DFT results

We ran r2SCAN+rVV10 on triclinic Br6 Li2 Pd1 Tl1 (P-1) and found that its m$_e$* is 1.60 m0.

We ran r2SCAN+rVV10 on triclinic C$_{20}$H$_{14}$Br$_4$N$_6$O$_6$ (P-1) and found that its m$_e$* is 35.00 m0.

When monoclinic La2 O9 Si3 (C2/m) is calculated with DFT-r2SCAN, the m$_e$* is 9.80 m0.

When monoclinic C$_6$H$_6$N$_2$O (P2$_1$/c) is calculated with r2SCAN+rVV10, the m$_e$* is 8.40 m0.

When tetragonal Sn1 Te2 (I-42d) is calculated with r2SCAN+rVV10, the m$_e$* is 0.41 m0.

When delafossite-type CuTaN$_2$ is calculated with DFT-r2SCAN, the m$_e$* is 0.42 m0.

When monoclinic Dy1 Tb2 Te6 Tl3 (C2/m) is calculated with r2SCAN+rVV10, the m$_e$* is 0.56 m0.

When C5H9N3 (P21/c) is calculated with r2SCAN+rVV10, the m$_e$* is 2.90 m0.

When LiBi2Cl7 (P-1) is calculated with r2SCAN+rVV10, the m$_e$* is 0.95 m0.

When triclinic Ca4 O20 Si4 Ti3 Zr1 (P-1) is calculated with DFT-r2SCAN, the m$_e$* is 5.60 m0.

When cubic double perovskite Sr$_2$AlTaO$_6$ is calculated with DFT-r2SCAN, the m$_e$* is 1.00 m0.

We ran DFT-r2SCAN on orthorhombic O4 Se1 Si1 Sm2 (Pbcm) and found that its m$_e$* is 1.40 m0.

When triclinic O12 Sc4 Zr3 (P1) is calculated with DFT-r2SCAN, the m$_e$* is 4.80 m0.

When monoclinic Br6 Cd1 Cs2 H2 (C2/m) is calculated with r2SCAN+rVV10, the m$_e$* is 0.40 m0.

We ran r2SCAN+rVV10 on BaTcO4I (C2/m) and found that its m$_e$* is 6.70 m0.

We ran DFT-r2SCAN on monoclinic Hf2 O12 P2 Se1 (Cc) and found that its m$_e$* is 1.90 m0.